At the transition-state theory on r2SCAN+rVV10 level, butylsilane adsorbed on a-SiO₂ slab with 4.1 surface OH per nm² (1.45 nm² cell, gas at 10 Pa) (remark: not checked against measurements; one patch of a glass that a learned potential made; the slab has a lower form) shows a log10 of the equilibrium fractional coverage by the intact molecule at 250 °C, ignoring reactions of -7.2.